Simulation summary

decomposition of surface-bound CHOH to surface-bound COH and hydrogen adatom on Ir(100) | harmonic transition-state theory on rev-vdW-DF2 (remark: this method missed its lab check on barriers) | lg(k_fwd/s⁻¹) at 200 °C 8.2 | lg(k_fwd/s⁻¹) at 300 °C 9.0 | lg(k_fwd/s⁻¹) at 400 °C 9.6 | log₁₀(k_−1/s⁻¹), reverse step, per site with θ = 1 for each reacting adsorbate, T = 300 °C 2.2
H in place of one Si atom 1.4 Å below the Si-terminated MnP-type RhSi(011) surface, axes b < a < c, H sits at the side of the vacancy, whose formation is included | r2SCAN+rVV10 on rescaled rev-vdW-DF2 geometries (remark: the same calculation in rev-vdW-DF2 missed its lab check on pure metals) | H-for-Si substitution energy vs. ½ H2(g) and bulk Si 2.46 eV | ΔE_seg (this site minus the equivalent site at 4.2 Å depth) -0.15 eV
gas-phase protolysis Ta((CH3)3CN)(N(CH3)2)3 + N2H4 → Ta((CH3)3CN)(N(CH3)2)2(NH2NH) + HN(CH3)2 | ωB97M-V//ωB97X-D3(BJ) | ratio of the Eckart tunneling-corrected to the uncorrected rate constant for the highest TS at 100 °C 1.8 | ratio of the Eckart tunneling-corrected to the uncorrected rate constant for the highest TS at 200 °C 1.5 | ratio of the Eckart tunneling-corrected to the uncorrected rate constant for the highest TS at 300 °C 1.3 | ratio of the Eckart tunneling-corrected to the uncorrected rate constant for the highest TS at 400 °C 1.2
amorphous In-Ga-Zn oxide (In:Ga:Zn = 3:1:1), O atom (of those within 4 Å) whose 1s level changes most at an O vacancy (charge +2) | LAK ΔSCF on r2SCAN geometries (remark: not checked against measurements; a learned potential made the glass; without the cell's charged background, about 0.2 eV higher per unit of positive charge; some sites aren't minima in HSE06; some sites include a lasting rearrangement of the glass) | O 1s ⟨ΔEb⟩ over the 4 sites with bonds to 4 In (zero at the mean O binding energy of the film without defects) 0.48 eV | O 1s XPS binding-energy shift from the element's average in the defect-free film (mean over the 5 sites with a bonding environment of 1 In, 1 Ga and 1 Zn) 0.19 eV
Si0.5Ge0.5(100), with OH on each dimer's Si and H on its Ge, on alternate sides of the row, band of the symmetric Hf-N stretch of N bonded to two C and Hf (mixed with the rock of CH3 bonded to N; symmetric N-C stretch of CH3 bonded to N; one mode per cell) at the reacting site after the step O-H* + Hf(NMe2)4 → O-Hf(NMe2)3* + HNMe2, supercell cross-section 1.2 nm² | GGA-PBEsol (remark: one random arrangement of the alloy; the product may have lower forms) | vibrational frequency in the harmonic approximation 521 1/cm
amorphous In-Ga-Zn-O (In:Ga:Zn = 3:2:1), H atom (neighbours In at 1.78 Å (which has 5 O), In at 2.17 Å (5 O); nearest O at 2.21 and 2.50 Å) at interstitial H (charge -1; as H on metal; nearest metals In at 1.8 Å, In at 2.2 Å, Zn at 2.8 Å, In at 3.2 Å and Ga at 3.4 Å) | HSE06 on r2SCAN geometries (remark: such values missed their lab check, which had only other elements; a learned potential made the glass; usually not the lowest form at this charge) | ²H quadrupole coupling constant C_Q 0.050 MHz | asymmetry ηQ of the quadrupole coupling tensor 0.36
bare wurtzite ZnO(10-10) surface, F atom (in F5Mo; bonded to Mo; F-Mo 1.85 Å; one of 2 alike) of reacted MoF6 (split into F5MoO (with O from the slab, on Zn) and F (on Zn)), at a coverage of 0.75/nm² | HSE06 ΔSCF on r2SCAN+rVV10 geometries (remark: its lab check passed, but had no case like this; other products may be lower; less sure, as electrons probably drifted into a level that the hole pulls down) | binding energy Eb of the fluorine 1s level with respect to the vacuum level of the surface without adsorbates (calibrated to one measured line) 690.59 eV
α-cristobalite SiO2(101) surface with 4.9 single silanol groups per nm², W atom (in a molecule with no bond to the surface; bonded to 4 N) of intact adsorbed W(NtBu)2(NMe2)2, at a coverage of 0.61/nm² | PBEsol ΔSCF on r2SCAN+rVV10 geometries (remark: not checked against measurements; less sure for a transition metal in a compound) | core-level W 4f7/2 binding-energy shift (relative to W bonded to 4 N in gaseous W(NtBu)2(NMe2)2) 0.59 eV